Simulation summary

trigonal Cr2AgK3O8 (space group P-3m1, trigonal) was studied in GGA-PBEsol, where its lowest optical phonon at the zone centre (negative if imaginary) equals 10.39 cm⁻¹. alpha-Si3N4 ((10-10)-plane biaxial strain: +2.4%, cell clamped out of plane) was studied in RPBE, where its mean electron mass equals 0.80 m_e. Measurements on Si3N4 (amorphous) find an electron mass of 0.5 m_e (film, approximate value). cubic Au3As (space group Pm-3m, cubic) was studied in PET-OMAD-S (machine-learned potential), where its volume equals 17 Å³/atom. Lu2FeCoC2 (space group Pmmm) (+1.2% biaxial strain in the (100) plane) was studied in GGA-PBEsol (remark: doubtful: the average over energy may be far from the value at the Fermi level itself, and can even change the other way), where its density of states within about 0.2 eV of the Fermi level equals 0.656 states/eV per atom. Within GGA-PBEsol, fluorite TiO2 is found to have a mean electron mass of 0.67 m_e. Experimentally, TiO2 (anatase, I41/amd) has an electron mass of 1 m_e (single crystal). monoclinic In2Sc4YN7 (space group Cm, monoclinic) ([010] axis strained uniaxially by +3.6%) was studied in GGA-PBEsol, where its calculated band gap equals 0.8 eV. Within GW (G0W0@PBE), Ca3AsSb (space group Pm-3m) is found to have a calculated smallest direct gap of 0.968 eV. rhombohedral Li9P2N (space group R-3m, rhombohedral) was studied in GGA-PBEsol (remark: without LO-TO splitting), where its top optical phonon equals 665 cm-1. CdZnSSe (space group R3m) was studied in GGA-PBE, where its energy of formation equals -0.7 eV/atom. Within MACE-MPA-0 (machine-learned potential), monoclinic H2CdSiO4 (space group Pm, monoclinic) is found to have a shear modulus (Hill average) of 64.34 GPa, a Young's modulus (Hill average) of 164.8 GPa, a Poisson's ratio (Hill average) of 0.280, a longitudinal speed of sound in a polycrystal of 6.511 km/s, a transverse speed of sound in a polycrystal of 3.597 km/s and an elastic Debye temperature of 582.0 K. tetragonal Li2KAsO4 (space group I-42m, tetragonal) was studied in GGA-PBEsol, where its calculated smallest direct gap equals 4.443 eV. WTi3Si4 (space group Pm) (+0.5% uniaxial strain along [100]) was studied in PW91, where its density of states within about 0.2 eV of the Fermi level equals 0.558 states/eV per atom. Within SevenNet-l3i5 (machine-learned potential), orthorhombic TiHfMgBaO6 (space group Pmmm, orthorhombic) is found to have an energy of formation of -2.9 eV/atom. orthorhombic ZrSi4C5 (space group Imm2, orthorhombic) was studied in PET-MAD-S 1.6 (machine-learned potential), where its lowest optical phonon at the zone centre (negative if imaginary) equals 146.9 cm⁻¹. Within GGA-PBE, CaZrO3 (space group P4mm) is found to have a static permittivity of 34. Measurements on CaZrO3 (perovskite, Pnma) find a static permittivity of 28 (ceramic). monoclinic W4Se5Te3 (space group Pm, monoclinic) was studied in GGA-PBEsol (remark: doubtful), where its mean electron mass equals 0.54 m_e.